DFT results

* ZrO₂, tetragonal, S.G. P42/nmc, cation sites 3.12% Mg and 6.25% Nb, 0 GPa, Zr₂₉Nb₂MgO₆₄ quasirandom supercell, single configuration: r²SCAN+rVV10 (remark: not checked against measurements) smallest of the three pseudocubic lattice parameters 5.072 angstrom, median of the three pseudocubic lattice parameters 5.072 angstrom, largest pseudocubic lattice parameter 5.201 angstrom